Relaxed structures from a DFT study of a Si vacancy near the interface of SiO2 on 4H-SiC(11-20)

They can include metastable forms and reference structures, such as a clean host or a free molecule. Learned potentials proposed many of the starting structures, and made any amorphous part.

A periodic cell (C160H8O114Si211, charge +2), relaxed in HSE06:
493
Lattice="10.6618 10.0772 0 -10.6618 10.0772 0 0.455 0.5969 26.1351" pbc="T T T"
C -2.559 12.192 0.548
C 8.104 12.191 0.544
C -4.248 9.52 0.624
C 6.416 9.519 0.62
Si -7.863 10.229 0.635
Si 2.799 10.229 0.632
C -7.837 12.152 0.601
C 2.825 12.152 0.597
Si 4.571 5.188 0.739
C -6.112 7.075 0.672
C 4.549 7.076 0.668
Si -4.32 7.62 0.675
Si 6.342 7.62 0.675
Si -2.547 10.287 0.731
Si 8.117 10.287 0.729
Si 4.57 15.264 0.738
Si 1.023 2.634 0.78
C 0.934 4.53 0.796
C -4.328 4.594 0.84
Si -0.74 5.352 0.804
C -0.613 7.221 0.753
C -9.583 9.512 0.764
C 1.078 9.513 0.761
Si 1.023 12.71 0.777
Si -4.333 12.803 0.787
Si 6.33 12.802 0.784
C 0.934 14.606 0.798
C -4.327 14.672 0.843
Si -0.739 15.428 0.809
C -0.611 17.296 0.755
Si 1.174 7.669 0.902
Si 1.175 17.745 0.905
Si -1.641 2.727 2.148
Si 0.126 0.169 2.233
C -3.391 7.106 2.234
C 7.271 7.106 2.234
Si -1.616 7.77 2.243
C -6.988 9.614 2.208
C 3.673 9.614 2.204
C -1.648 9.657 2.244
C 9.015 9.656 2.242
Si -5.214 10.223 2.17
Si 0.125 10.246 2.231
Si 5.448 10.223 2.166
Si -6.965 12.742 2.195
Si 3.697 12.742 2.192
Si -1.642 12.804 2.151
Si -1.615 17.847 2.243
C 0.119 2.052 2.273
C 3.684 4.549 2.257
C -1.635 4.618 2.285
Si -3.412 5.223 2.323
Si 1.911 5.159 2.3
Si -6.943 7.71 2.259
Si 3.718 7.71 2.255
C -5.202 12.111 2.273
C 0.118 12.13 2.272
C 5.46 12.111 2.27
C 3.683 14.625 2.257
C -1.634 14.695 2.293
Si 1.911 15.236 2.303
Si -3.411 15.3 2.326
C 1.984 7.029 2.385
C 1.984 17.106 2.389
C -4.306 9.614 3.735
C 6.356 9.614 3.731
C 2.792 12.133 3.748
C -2.529 12.164 3.735
C 8.133 12.163 3.731
Si 1.012 2.677 3.8
C -4.314 4.569 3.827
C 1.016 4.558 3.831
Si -0.751 5.211 3.815
Si 4.578 5.197 3.79
C -6.049 7.096 3.786
C -0.746 7.113 3.794
C 4.613 7.096 3.782
Si -4.282 7.73 3.771
Si 1.035 7.717 3.829
Si 6.379 7.73 3.768
C -9.634 9.606 3.775
C 1.027 9.607 3.772
Si -7.862 10.241 3.754
Si 2.799 10.241 3.751
Si -2.536 10.271 3.767
Si 8.126 10.27 3.764
C -7.869 12.133 3.751
Si -4.311 12.757 3.791
Si 1.012 12.754 3.798
Si 6.351 12.757 3.788
C -4.312 14.647 3.83
C 1.016 14.635 3.836
Si -0.75 15.288 3.824
Si 4.578 15.274 3.79
C -0.744 17.189 3.794
Si 1.037 17.794 3.833
Si 0.133 0.164 5.311
C 0.128 2.054 5.334
Si -1.645 2.691 5.294
C -1.643 4.577 5.341
C 3.688 4.569 5.327
Si -3.419 5.206 5.34
Si 1.914 5.199 5.343
C -3.408 7.102 5.318
C 7.255 7.102 5.316
Si -6.961 7.72 5.312
Si -1.639 7.732 5.319
Si 3.698 7.72 5.307
C -6.972 9.609 5.3
C -1.649 9.624 5.309
C 3.688 9.61 5.296
C 9.014 9.621 5.306
Si -5.198 10.242 5.287
Si 0.132 10.242 5.308
Si 5.462 10.242 5.282
C -5.199 12.134 5.325
C 0.127 12.133 5.332
C 5.462 12.134 5.322
Si -6.977 12.757 5.295
Si -1.645 12.768 5.298
Si 3.685 12.757 5.293
C 3.687 14.647 5.33
Si -3.418 15.283 5.343
Si 1.915 15.277 5.348
Si -1.637 17.809 5.315
C 1.923 7.095 5.355
C -1.642 14.655 5.357
C 1.925 17.172 5.361
C 4.585 7.097 6.844
Si -4.301 7.725 6.844
Si 6.357 7.726 6.836
C -4.31 9.614 6.837
C 6.351 9.614 6.831
Si -7.862 10.24 6.837
Si 2.797 10.241 6.831
Si 8.126 10.249 6.835
Si -2.536 10.25 6.842
C -7.866 12.133 6.839
C -2.536 12.146 6.849
C 2.795 12.135 6.838
C 8.126 12.141 6.842
Si 1.019 2.68 6.864
C -4.309 4.573 6.875
C 1.024 4.569 6.879
Si -0.751 5.207 6.863
Si 4.58 5.203 6.855
C -6.075 7.096 6.851
C -0.749 7.105 6.86
Si 1.027 7.723 6.867
C -9.639 9.609 6.858
C 1.02 9.612 6.851
Si -4.313 12.761 6.856
Si 1.019 12.759 6.858
Si 6.35 12.762 6.852
C 1.023 14.648 6.891
C -4.306 14.65 6.878
Si -0.748 15.287 6.881
Si 4.58 15.279 6.857
C -0.745 17.18 6.855
Si 1.031 17.8 6.873
C 0.128 2.054 8.411
Si -1.645 2.683 8.381
C -1.639 4.572 8.396
C 3.692 4.567 8.395
Si -3.412 5.206 8.394
Si 1.915 5.201 8.404
C -3.412 7.101 8.385
C 1.918 7.099 8.401
C 7.25 7.103 8.378
Si -6.963 7.719 8.377
Si -1.638 7.73 8.387
Si 3.69 7.721 8.367
C -6.976 9.606 8.382
C -1.651 9.624 8.387
C 3.684 9.61 8.374
C 9.015 9.615 8.377
Si -5.201 10.242 8.373
Si 0.127 10.245 8.38
Si 5.458 10.245 8.365
C -5.202 12.137 8.398
C 0.123 12.138 8.401
C 5.46 12.138 8.395
Si -6.982 12.755 8.373
Si -1.647 12.771 8.385
Si 3.684 12.756 8.369
C 3.689 14.644 8.403
C -1.637 14.659 8.441
Si -3.414 15.288 8.394
Si 1.92 15.28 8.413
C 1.923 17.17 8.415
Si -1.641 17.809 8.365
Si 0.131 20.315 8.389
Si 1.012 2.677 9.949
C -4.296 4.571 9.939
C 1.028 4.567 9.946
Si -0.743 5.205 9.917
Si 4.574 5.202 9.924
C -6.072 7.088 9.909
C -0.737 7.102 9.92
C 4.583 7.094 9.896
Si -4.292 7.727 9.913
Si 1.032 7.728 9.925
Si 6.347 7.733 9.889
C -9.644 9.598 9.941
C -4.314 9.621 9.921
C 1.013 9.626 9.926
C 6.344 9.616 9.908
Si -7.872 10.23 9.913
Si 2.792 10.239 9.905
Si 8.122 10.238 9.904
Si -2.536 10.258 9.92
C -7.878 12.121 9.903
C 2.789 12.134 9.906
C 8.126 12.132 9.926
C -2.535 12.175 9.938
Si -4.325 12.758 9.935
Si 1.012 12.754 9.925
Si 6.354 12.759 9.928
C -4.296 14.648 9.936
Si 4.591 15.275 9.923
C -0.738 17.189 9.9
Si 1.034 17.785 9.936
C 1.018 14.637 9.967
Si -0.737 15.32 9.957
C -3.373 7.104 11.44
C 7.251 7.112 11.424
Si -6.961 7.685 11.433
Si 3.698 7.712 11.419
C 3.681 9.606 11.447
Si -5.227 10.24 11.449
Si 5.445 10.249 11.438
Si -7.009 12.743 11.43
Si 3.699 12.743 11.42
Si -1.639 17.791 11.402
C 0.111 2.056 11.517
Si -1.654 2.684 11.458
C -1.618 4.573 11.455
C 3.687 4.552 11.458
Si -3.39 5.205 11.458
Si 1.923 5.206 11.472
C 1.929 7.103 11.456
Si -1.603 7.736 11.451
C -6.997 9.575 11.459
C -1.651 9.628 11.451
C 9.007 9.594 11.45
Si 0.121 10.26 11.458
C -5.232 12.135 11.477
C 5.461 12.137 11.475
C 0.106 12.183 11.497
Si -1.663 12.799 11.477
C 3.718 14.62 11.479
Si 1.934 15.183 11.508
Si -3.466 15.318 11.46
C 1.911 17.098 11.497
Si 0.117 20.308 11.469
C -1.577 14.771 11.618
C -5.997 7.035 12.901
C 4.642 7.034 12.893
Si -4.256 7.743 12.947
Si 6.363 7.755 12.937
C -7.943 12.085 12.912
C 2.761 12.126 12.908
C -1.201 15.457 12.886
C -0.82 16.941 12.939
C -4.263 4.569 13.022
C 1.086 4.617 13.05
Si -0.702 5.234 12.964
Si 4.569 5.157 12.996
C -0.701 7.121 12.997
Si 1.078 7.748 13.002
C -4.354 9.632 12.982
C 1.007 9.634 12.986
C 6.304 9.633 12.975
Si -7.916 10.201 12.982
Si -2.576 10.23 12.974
Si 2.773 10.228 12.976
Si 8.082 10.222 12.965
C -2.595 12.128 12.956
C 8.09 12.115 12.992
Si -4.353 12.758 13.021
Si 1.066 12.834 12.976
Si 6.342 12.76 13.027
C -4.308 14.648 12.993
Si 4.637 15.242 12.994
Si 1.041 17.714 13.012
C 0.968 19.608 13.013
Si 1.01 2.716 13.06
C -1.566 14.802 14.174
Si -1.667 12.878 14.308
Si -1.679 2.729 14.438
Si -6.754 7.725 14.386
Si 3.855 7.687 14.392
C 8.999 9.518 14.419
Si -7.101 12.664 14.43
Si 3.58 12.657 14.445
Si -3.438 15.413 14.437
C -1.609 4.612 14.47
Si -3.345 5.31 14.491
C -3.385 7.173 14.499
C 2.075 7.22 14.527
C 7.238 7.171 14.493
Si -1.621 7.718 14.522
C -6.946 9.545 14.485
C 3.719 9.532 14.477
C -1.659 9.59 14.459
Si 10.692 10.203 14.502
Si 0.053 10.254 14.468
C 0.077 12.203 14.533
Si -1.666 17.753 14.469
C 0.06 2.024 14.586
C 3.729 4.494 14.584
Si 1.995 5.333 14.597
Si -5.207 10.233 14.567
Si 5.449 10.22 14.562
C -5.306 12.123 14.557
C 5.367 12.118 14.558
C 3.795 14.57 14.61
C 2.113 17.301 14.565
Si 2.279 15.534 14.863
H 8.49 9.835 15.339
H -2.15 9.962 15.366
O 0.95 15.008 15.528
H -7.784 12.158 15.635
H 2.874 12.181 15.648
O -5.889 7.282 15.726
O 4.762 7.269 15.724
Si -0.626 15.437 15.69
O 0.972 5.063 15.825
O -0.946 6.931 15.838
O -7.587 9.498 15.8
O -4.456 9.48 15.818
O 0.59 9.527 15.823
O 3.077 9.487 15.788
O 6.205 9.478 15.817
O -2.22 12.591 15.829
O -4.184 15.038 15.821
O -0.878 17.033 15.754
O -4.183 5.009 15.865
Si -0.633 5.321 15.909
O 0.319 12.508 15.934
O 5.522 12.742 15.86
O -5.192 12.755 15.858
O 0.563 19.551 15.864
O 0.337 2.423 15.969
Si -4.346 7.838 15.974
Si 6.285 7.839 15.981
Si 1.786 8.436 15.952
O 8.462 12.416 15.955
Si -5.658 14.344 15.984
Si 5.075 14.32 16.025
Si 1.8 18.532 15.997
Si -0.996 12.962 16.85
Si -0.969 2.808 16.936
O -1.044 14.595 16.995
O -1.052 4.427 17.201
O 1.65 7.646 17.335
O 1.674 17.678 17.347
O 4.4 4.615 17.416
O -3.716 7.501 17.422
O 6.954 7.498 17.414
O 4.379 14.661 17.419
O -0.97 2.078 18.334
O -1.048 12.298 18.271
Si 1.716 7.816 18.943
Si -3.5 8.121 18.923
Si 7.162 8.119 18.921
O -2.067 8.88 18.969
O 8.597 8.877 18.976
Si -6.111 14.378 18.992
Si 4.552 14.365 19.005
Si 1.719 17.884 18.965
O -4.815 9.038 19.147
O 5.845 9.034 19.132
O -7.377 8.087 19.22
O 3.284 8.083 19.212
O 0.609 8.93 19.329
O -6.69 12.926 19.291
O 3.947 12.929 19.308
O 0.602 18.992 19.326
O -4.552 14.413 19.378
O 6.114 14.387 19.364
O -6.906 10.47 19.618
O 3.765 10.47 19.614
O 1.391 6.492 19.82
O 1.4 16.557 19.834
Si -1.335 2.129 19.907
O 3.737 5.368 19.854
Si -6.257 9.045 19.869
Si 4.404 9.038 19.858
Si -1.35 12.259 19.864
O 3.752 15.455 19.852
Si -0.837 9.243 19.982
Si -0.841 19.295 20.006
O -3.458 7.067 20.131
O 7.201 7.073 20.136
O 7.778 12.549 20.139
O -2.894 12.568 20.148
O 1.716 1.985 20.268
O -0.962 10.796 20.346
Si -7.352 11.842 20.258
Si 3.303 11.828 20.27
O 1.709 12.039 20.275
O 9.686 10.75 20.449
O -0.478 3.217 20.725
O -0.467 13.324 20.684
Si -3.793 13.793 20.668
Si 6.88 13.774 20.657
Si 2.463 5.726 20.776
Si 2.48 15.793 20.787
Si 1.002 2.992 21.312
O -2.929 4.872 21.338
Si 0.998 13.064 21.302
O -2.927 14.96 21.346
O 1.764 4.411 21.374
O -0.936 8.499 21.398
O -6.082 8.664 21.423
O 4.585 8.664 21.414
O 1.789 14.469 21.368
O -0.929 18.504 21.398
Si -3.476 6.363 21.588
Si -3.488 16.446 21.595
O 5.812 13.311 21.748
O -6.931 11.877 21.811
O 3.726 11.865 21.822
O -4.848 13.327 21.767
O 3.016 6.627 22.004
O 3.031 16.692 22.014
O -4.991 6.391 22.165
O 5.655 6.386 22.159
Si -6.25 7.382 22.394
Si 4.401 7.383 22.386
O -2.524 7.025 22.706
Si -5.656 12.296 22.689
Si 5.009 12.289 22.687
O -2.551 17.105 22.728
O 1.019 2.333 22.796
Si -1.667 8.385 22.826
O 0.993 12.413 22.788
Si -1.666 18.448 22.829
O -4.756 11.018 23.016
O 5.912 11.013 23.014
O 8.003 9.595 23.148
O -2.679 9.588 23.162
O -6.266 7.891 23.921
O 4.39 7.893 23.913
Si 7.203 10.747 23.949
O -0.527 8.295 23.975
Si -3.469 10.751 23.955
O -2.577 12.106 23.967
O 8.087 12.107 23.963
O 4.542 12.996 24.047
O -0.526 18.362 23.979
O -0.618 3.776 24.078
O -6.128 12.99 24.054
O -0.623 13.858 24.081
Si 0.862 3.144 24.183
Si 0.856 13.221 24.18
O 2.226 4.029 24.37
O 2.226 14.098 24.361
O -3.066 4.559 24.466
O -3.069 14.636 24.47
Si -2.011 3.307 24.777
Si -2.014 13.384 24.781
Si 3.639 3.669 25.144
Si 3.641 13.744 25.139
Si -6.704 8.346 25.395
Si 3.957 8.346 25.389
Si -0.359 8.979 25.421
O -4.181 10.477 25.412
O 6.487 10.47 25.404
Si -0.358 19.053 25.422
Si -2.892 5.787 25.535
O -3.215 7.406 25.487
O 7.449 7.406 25.489
O -6.791 9.981 25.503
O 3.871 9.982 25.499
O 9.15 10.106 25.548
Si -2.893 15.865 25.538
O 0.768 2.451 25.648
O 4.32 5.091 25.559
O 0.966 9.952 25.556
O -1.513 10.109 25.551
O 0.766 12.529 25.646
O 4.317 15.168 25.558
O 0.967 20.027 25.559
O -1.285 5.641 25.71
O 2.472 7.74 25.722
O -1.287 15.716 25.717
O 2.473 17.816 25.726
H -4.65 12.965 25.757
H 6.013 12.962 25.754
H 1.913 5.526 26.061
H 1.913 15.605 26.064

A periodic cell (C160H8O114Si211, charge +1, net moment 1 μB), relaxed in HSE06:
493
Lattice="10.6618 10.0772 0 -10.6618 10.0772 0 0.455 0.5969 26.1351" pbc="T T T"
C -2.56 12.191 0.547
C 8.104 12.19 0.544
C -4.248 9.519 0.624
C 6.416 9.518 0.621
Si -7.863 10.228 0.636
Si 2.799 10.228 0.633
C -7.836 12.151 0.598
C 2.825 12.151 0.596
Si 4.571 5.187 0.739
C -6.113 7.074 0.672
C 4.549 7.075 0.668
Si -4.321 7.619 0.676
Si 6.342 7.619 0.676
Si -2.547 10.287 0.733
Si 8.117 10.285 0.73
Si 4.57 15.263 0.74
Si 1.023 2.633 0.78
C 0.933 4.529 0.795
C -4.328 4.593 0.84
Si -0.74 5.351 0.805
C -0.613 7.22 0.753
C -9.583 9.511 0.763
C 1.078 9.512 0.761
Si 1.022 12.71 0.778
Si -4.333 12.803 0.787
Si 6.33 12.801 0.785
C 0.934 14.605 0.798
C -4.327 14.672 0.843
Si -0.74 15.427 0.811
C -0.612 17.296 0.755
Si 1.174 7.668 0.903
Si 1.175 17.744 0.906
Si -1.641 2.726 2.149
Si 0.126 0.167 2.235
C -3.392 7.106 2.234
C 7.271 7.105 2.233
Si -1.616 7.769 2.244
C -6.989 9.613 2.207
C 3.673 9.613 2.204
C -1.648 9.656 2.244
C 9.015 9.655 2.242
Si -5.215 10.222 2.171
Si 0.125 10.245 2.233
Si 5.448 10.222 2.167
Si -6.965 12.741 2.196
Si 3.697 12.741 2.194
Si -1.642 12.804 2.152
Si -1.615 17.845 2.245
C 0.119 2.051 2.272
C 3.683 4.548 2.255
C -1.636 4.617 2.285
Si -3.412 5.222 2.325
Si 1.911 5.158 2.301
Si -6.943 7.709 2.261
Si 3.718 7.71 2.256
C -5.202 12.11 2.272
C 0.118 12.129 2.27
C 5.46 12.11 2.269
C 3.683 14.625 2.257
C -1.634 14.694 2.292
Si 1.911 15.235 2.305
Si -3.411 15.299 2.327
C 1.984 7.028 2.384
C 1.984 17.105 2.389
C -4.306 9.613 3.734
C 6.356 9.613 3.73
C -7.869 12.132 3.749
C 2.792 12.132 3.747
C -2.529 12.163 3.733
C 8.133 12.161 3.73
Si 1.012 2.675 3.801
C -4.314 4.568 3.826
C 1.015 4.557 3.829
Si -0.751 5.21 3.816
Si 4.578 5.196 3.791
C -6.049 7.095 3.786
C -0.746 7.112 3.792
C 4.613 7.095 3.781
Si -4.283 7.729 3.773
Si 1.035 7.716 3.83
Si 6.38 7.729 3.771
C -9.634 9.605 3.775
C 1.027 9.606 3.77
Si -7.862 10.24 3.756
Si 2.799 10.24 3.752
Si -2.536 10.27 3.768
Si 8.127 10.269 3.766
Si -4.312 12.756 3.792
Si 1.012 12.753 3.8
Si 6.35 12.755 3.789
C -4.313 14.646 3.828
C 1.016 14.634 3.836
Si -0.75 15.287 3.826
Si 4.577 15.273 3.793
C -0.745 17.188 3.794
Si 1.036 17.792 3.836
Si 0.133 0.162 5.314
C 0.127 2.052 5.333
Si -1.645 2.689 5.296
C -1.644 4.576 5.339
C 3.687 4.568 5.325
Si -3.419 5.205 5.342
Si 1.914 5.198 5.344
C -3.408 7.101 5.317
C 7.255 7.1 5.315
Si -6.962 7.719 5.315
Si -1.639 7.732 5.321
Si 3.699 7.719 5.309
C -6.973 9.608 5.3
C -1.65 9.623 5.308
C 3.688 9.609 5.295
C 9.014 9.62 5.306
Si -5.199 10.241 5.289
Si 0.132 10.242 5.309
Si 5.463 10.24 5.285
C -5.2 12.133 5.323
C 0.127 12.132 5.33
C 5.462 12.133 5.321
Si -6.978 12.756 5.296
Si -1.646 12.768 5.3
Si 3.685 12.756 5.295
C 3.687 14.646 5.329
Si -3.418 15.282 5.345
Si -1.637 17.806 5.321
C 1.923 7.093 5.353
C -1.642 14.654 5.355
Si 1.914 15.276 5.352
C 1.924 17.171 5.362
C 4.585 7.096 6.843
Si -4.302 7.725 6.846
Si 6.358 7.724 6.841
C -4.311 9.613 6.836
C 1.02 9.611 6.849
C 6.352 9.612 6.83
Si -7.863 10.238 6.839
Si 2.797 10.241 6.833
Si 8.127 10.246 6.839
Si -2.536 10.25 6.843
C -7.867 12.132 6.837
C -2.537 12.144 6.846
C 2.795 12.135 6.836
C 8.126 12.139 6.841
Si 1.018 2.678 6.865
C -4.309 4.572 6.873
C 1.021 4.568 6.876
Si -0.752 5.206 6.863
Si 4.579 5.201 6.856
C -6.076 7.095 6.85
C -0.749 7.104 6.858
Si 1.027 7.723 6.868
C -9.639 9.607 6.858
Si -4.314 12.761 6.857
Si 1.018 12.759 6.86
Si 6.351 12.76 6.854
C -4.308 14.649 6.874
C 1.023 14.647 6.891
Si -0.75 15.285 6.886
Si 4.58 15.279 6.86
C -0.745 17.178 6.858
Si 1.03 17.797 6.879
C 0.128 2.052 8.41
Si -1.645 2.682 8.382
C -1.639 4.572 8.394
C 3.685 4.567 8.39
Si -3.412 5.206 8.395
Si 1.913 5.201 8.402
C -3.411 7.101 8.383
C 1.918 7.098 8.398
C 7.249 7.101 8.378
Si -6.965 7.717 8.38
Si -1.638 7.731 8.387
Si 3.691 7.721 8.368
C -6.976 9.605 8.381
C -1.651 9.623 8.385
C 3.685 9.61 8.372
C 9.015 9.612 8.379
Si -5.202 10.243 8.376
Si 0.127 10.246 8.381
Si 5.46 10.244 8.368
C -5.204 12.136 8.395
C 0.123 12.137 8.397
C 5.461 12.137 8.393
Si -6.983 12.755 8.374
Si -1.649 12.772 8.387
Si 3.685 12.756 8.371
C 3.69 14.644 8.402
C -1.639 14.658 8.436
Si -3.419 15.284 8.4
Si 1.918 15.278 8.421
C 1.922 17.169 8.416
Si -1.639 17.802 8.379
Si 0.131 20.311 8.394
Si 1.012 2.677 9.95
C -4.295 4.572 9.937
C 1.027 4.568 9.942
Si -0.742 5.206 9.917
Si 4.573 5.2 9.92
C -6.071 7.088 9.908
C -0.736 7.103 9.917
C 4.583 7.094 9.892
Si -4.293 7.728 9.913
Si 1.032 7.729 9.925
Si 6.352 7.728 9.897
C -9.644 9.593 9.943
C -4.314 9.62 9.919
C 1.014 9.625 9.923
C 6.345 9.616 9.907
Si -7.873 10.227 9.916
Si 2.793 10.24 9.905
Si 8.123 10.237 9.909
Si -2.536 10.264 9.92
C -7.878 12.12 9.902
C 2.791 12.133 9.903
C 8.126 12.133 9.923
C -2.537 12.174 9.934
Si -4.325 12.766 9.935
Si 1.012 12.756 9.926
Si 6.355 12.76 9.928
C -4.314 14.651 9.928
Si 4.59 15.275 9.925
C -0.741 17.182 9.911
Si 1.03 17.774 9.947
C 1.021 14.635 9.965
Si -0.747 15.302 9.976
C -3.371 7.106 11.438
C 7.251 7.111 11.423
Si -6.966 7.681 11.435
Si -1.602 7.742 11.45
Si 3.701 7.712 11.418
C -1.648 9.632 11.448
C 3.682 9.606 11.444
C 9.005 9.601 11.449
Si -5.227 10.244 11.449
Si 5.448 10.248 11.439
Si -7.005 12.746 11.429
Si 3.702 12.743 11.419
Si -1.64 17.789 11.428
C 0.112 2.058 11.515
Si -1.653 2.684 11.457
C -1.619 4.575 11.453
C 3.684 4.554 11.454
Si -3.39 5.207 11.457
Si 1.925 5.207 11.47
C 1.929 7.104 11.453
C -6.995 9.575 11.458
Si 0.124 10.268 11.458
C -5.23 12.136 11.475
C 5.465 12.137 11.472
C 0.112 12.181 11.492
Si -1.655 12.825 11.47
C 3.722 14.62 11.476
Si 1.925 15.164 11.527
Si -3.44 15.302 11.453
C 1.916 17.092 11.502
Si 0.117 20.306 11.473
C -1.62 14.761 11.582
C -5.993 7.037 12.9
C 4.641 7.037 12.89
Si -4.255 7.749 12.944
Si 6.37 7.746 12.936
C -7.941 12.088 12.909
C 2.765 12.124 12.903
C -1.19 15.463 12.893
C -0.809 16.979 12.949
C -4.262 4.571 13.021
C 1.084 4.62 13.045
Si -0.702 5.237 12.96
Si 4.578 5.158 12.991
C -0.699 7.124 12.993
Si 1.08 7.752 12.999
C -4.35 9.636 12.98
C 1.01 9.634 12.983
C 6.305 9.632 12.974
Si -7.916 10.203 12.982
Si -2.571 10.245 12.971
Si 2.775 10.232 12.973
Si 8.084 10.222 12.968
C -2.585 12.138 12.956
C 8.09 12.119 12.99
Si -4.343 12.77 13.019
Si 6.344 12.761 13.025
Si 1.075 12.863 12.963
C -4.312 14.651 12.992
Si 4.637 15.244 12.991
Si 1.022 17.707 13.012
C 0.974 19.614 13.014
Si 1.013 2.718 13.057
C -1.596 14.795 14.212
Si -1.659 12.898 14.316
Si -1.677 2.732 14.434
Si -6.752 7.728 14.385
Si 3.857 7.689 14.388
C 8.996 9.53 14.429
Si -7.097 12.668 14.425
Si 3.58 12.658 14.439
Si -3.408 15.399 14.441
C -1.608 4.616 14.468
Si -3.344 5.315 14.488
C -3.38 7.178 14.495
C 2.074 7.222 14.523
C 7.24 7.172 14.489
Si -1.618 7.726 14.517
C -6.94 9.548 14.483
C 3.719 9.534 14.473
C -1.654 9.596 14.454
Si 10.692 10.203 14.499
Si 0.059 10.267 14.463
C 0.087 12.207 14.523
Si -1.664 17.757 14.457
C 0.062 2.028 14.583
C 3.721 4.497 14.578
Si 1.996 5.335 14.59
Si -5.203 10.242 14.563
Si 5.451 10.219 14.559
C -5.303 12.13 14.553
C 5.368 12.119 14.556
C 3.795 14.573 14.607
C 2.123 17.305 14.566
Si 2.275 15.54 14.867
H 8.492 9.859 15.346
H -2.143 9.972 15.36
O 0.956 15.015 15.54
H -7.78 12.158 15.629
H 2.879 12.183 15.645
O -5.882 7.287 15.726
O 4.755 7.276 15.724
Si -0.637 15.424 15.687
O -0.88 17.027 15.748
O 0.972 5.068 15.821
O -0.945 6.937 15.835
O -7.582 9.501 15.799
O -4.451 9.486 15.817
O 0.587 9.528 15.82
O 3.074 9.493 15.783
O 6.202 9.476 15.816
O -2.206 12.571 15.839
O -4.214 15.073 15.82
O -4.183 5.014 15.862
Si -0.632 5.327 15.903
Si 1.785 8.44 15.943
O 0.334 12.513 15.927
O 5.528 12.747 15.857
O -5.191 12.768 15.852
O 0.569 19.558 15.864
O 0.34 2.429 15.967
Si -4.341 7.845 15.967
Si 6.288 7.832 15.966
O 8.463 12.424 15.955
Si 5.075 14.323 16.015
Si -5.665 14.358 15.973
Si 1.803 18.534 15.988
Si -0.98 12.963 16.846
Si -0.965 2.816 16.929
O -1.026 14.592 17.018
O -1.049 4.434 17.199
O 1.649 7.653 17.331
O 1.681 17.691 17.348
O 4.381 4.612 17.411
O -3.711 7.509 17.42
O 6.943 7.502 17.414
O 4.383 14.661 17.415
O -0.964 2.086 18.331
O -1.022 12.288 18.269
Si 1.717 7.818 18.936
Si -3.497 8.127 18.918
Si 7.157 8.123 18.913
O -2.065 8.888 18.974
O 8.594 8.878 18.976
Si -6.116 14.379 18.981
Si 4.553 14.367 18.997
Si 1.718 17.891 18.96
O -4.814 9.04 19.15
O 5.846 9.045 19.139
O -7.378 8.085 19.233
O 3.286 8.079 19.21
O 0.613 8.933 19.333
O -6.693 12.928 19.294
O 3.967 12.923 19.306
O 0.602 18.999 19.33
O -4.557 14.414 19.37
O 6.113 14.402 19.368
O -6.907 10.472 19.618
O 3.751 10.467 19.618
O 1.391 6.495 19.816
O 3.743 15.448 19.846
O 1.395 16.564 19.833
Si -1.336 2.133 19.9
O 3.738 5.367 19.854
Si -6.256 9.048 19.87
Si 4.401 9.039 19.857
Si -1.342 12.262 19.854
Si -0.833 9.251 19.983
Si -0.844 19.299 20.002
O -3.453 7.071 20.127
O 7.195 7.079 20.134
O -2.887 12.573 20.133
O 7.777 12.557 20.131
O 1.715 1.983 20.271
Si -7.353 11.844 20.258
Si 3.305 11.832 20.267
O 1.714 12.058 20.27
O -0.957 10.802 20.353
O 9.679 10.754 20.446
O -0.481 3.218 20.726
O -0.468 13.329 20.686
Si -3.791 13.793 20.654
Si 6.881 13.781 20.655
Si 2.462 5.727 20.77
Si 2.475 15.799 20.782
Si 1 2.994 21.31
O -2.927 4.876 21.338
Si 0.996 13.075 21.301
O -2.93 14.962 21.337
O 1.763 4.412 21.37
O -0.932 8.505 21.399
O -6.077 8.672 21.427
O 4.58 8.664 21.414
O 1.781 14.482 21.376
O -0.93 18.51 21.398
Si -3.474 6.368 21.583
Si -3.491 16.448 21.587
O -6.93 11.878 21.811
O 3.729 11.87 21.819
O -4.841 13.32 21.758
O 5.819 13.314 21.752
O 3.014 6.625 22.003
O 3.033 16.698 22.008
O -4.989 6.396 22.161
O 5.654 6.387 22.158
Si -6.248 7.386 22.392
Si 4.398 7.383 22.384
O -2.523 7.029 22.703
Si -5.653 12.298 22.685
Si 5.011 12.293 22.685
O -2.552 17.105 22.723
O 1.017 2.335 22.795
Si -1.666 8.388 22.825
O 0.996 12.417 22.786
Si -1.668 18.448 22.827
O -4.756 11.018 23.018
O 5.912 11.015 23.015
O 8 9.594 23.15
O -2.678 9.591 23.162
O -6.267 7.89 23.92
O 4.387 7.892 23.912
O -0.527 8.295 23.976
Si 7.202 10.747 23.95
Si -3.469 10.752 23.955
O -2.578 12.107 23.966
O 8.088 12.106 23.964
O -6.124 12.997 24.048
O 4.541 12.998 24.046
O -0.529 18.362 23.979
O -0.618 3.777 24.079
O -0.622 13.857 24.08
Si 0.862 3.145 24.182
Si 0.857 13.223 24.179
O 2.227 4.029 24.368
O 2.226 14.1 24.361
O -3.066 4.558 24.467
O -3.068 14.637 24.469
Si -2.011 3.306 24.779
Si -2.014 13.384 24.782
Si 3.641 3.668 25.142
Si 3.641 13.744 25.139
Si -6.705 8.344 25.395
Si 3.956 8.345 25.39
Si -0.36 8.979 25.422
O -4.181 10.477 25.411
O 6.487 10.47 25.405
Si -0.359 19.052 25.423
Si -2.893 5.787 25.536
O -3.216 7.405 25.486
O 7.449 7.406 25.488
O -6.792 9.98 25.502
O 3.871 9.981 25.498
O 9.149 10.106 25.548
Si -2.893 15.865 25.539
O 0.769 2.451 25.646
O 4.321 5.091 25.558
O 0.966 9.952 25.556
O -1.514 10.109 25.551
O 0.767 12.53 25.643
O 4.317 15.168 25.558
O 0.966 20.026 25.558
O -1.286 5.642 25.71
O 2.471 7.74 25.721
O -1.286 15.716 25.717
O 2.472 17.816 25.725
H -4.649 12.966 25.756
H 6.014 12.963 25.754
H 1.913 5.526 26.06
H 1.914 15.604 26.064
